DFT results

According to r2SCAN, a substitutional antimony impurity at the sulfur site (Sb_{S}) in TiPt2SSe5 (space group #156) (substituted fraction x = 1/4) has an electronic density of states near the Fermi level (within about 0.4 eV) of 0.290 states/eV per atom.

According to r²SCAN+rVV10, Zn substituting for Al in Ni5Al2Ge (space group C2/m) (1 in 8) (remark: doubtful: the average over energy may be far from the value at the Fermi level itself, and can even change the other way) has an electronic density of states near the Fermi level (within about 0.4 eV) of 0.570 states/eV per atom.

According to r2SCAN, a substitutional cadmium impurity at the cobalt site (Cd_{Co}) in fluorite-type cobalt disilicide (space group #225) (substituted fraction x = 1/16) has an electronic density of states near the Fermi level (within about 0.4 eV) of 0.295 states/eV per atom.

According to r2SCAN, a substitutional boron impurity at the nitrogen site (B_{N}) (site 2 of 2) in Ti4AuN3 (space group #194) (doped with 5.56% boron) has an electronic density of states near the Fermi level (within about 0.4 eV) of 0.439 states/eV per atom.

According to HSE06, a neutral indium vacancy (V_{In}) (11-fold site) in ScCoIn5 (space group #123) (cell size N_atoms = 28) has an electronic density of states near the Fermi level (within about 0.4 eV) of 0.356 states/eV per atom.

At the PBEsol level, a neutral Ta vacancy (next to 1 Hf, 3 Ta and 12 V) in HfTa3V8 (space group P3m1) (36-atom cell) shows an electronic density of states near the Fermi level (within about 0.4 eV) of 1.220 states/eV per atom.

According to MS-B86bl, a substitutional silicon impurity at the antimony site (Si_{Sb}) in Au5AgSb (space group #123) (substituted fraction x = 1/4) (remark: doubtful) has an electronic density of states near the Fermi level (within about 0.4 eV) of 0.337 states/eV per atom.

At the r2SCAN level, a substitutional palladium impurity at the silver site (Pd_{Ag}) (site 6 of 6) in Ag2Cu (space group #156) (substituted fraction x = 1/24) shows an electronic density of states near the Fermi level (within about 0.4 eV) of 0.266 states/eV per atom.

At the PBEsol level, a substitutional magnesium impurity at the titanium site (Mg_{Ti}) in Ti2NbTa2C5 (space group #166) (substituted fraction x = 1/8) shows an electronic density of states near the Fermi level (within about 0.4 eV) of 0.281 states/eV per atom.

According to SCAN, a neutral barium vacancy (V_{Ba}) in BaRh2P2 (space group #139) (cell size N_atoms = 25) has an electronic density of states near the Fermi level (within about 0.4 eV) of 0.583 states/eV per atom.

According to LDA, Ca2MgCu2 (space group P-3m1) has an electronic density of states near the Fermi level (within about 0.4 eV) of 0.678 states/eV per atom.

According to rVV10, Co substituting for Ti in ZrTiTe4 (space group P2/m) (1 in 4) has an electronic density of states near the Fermi level (within about 0.4 eV) of 0.483 states/eV per atom.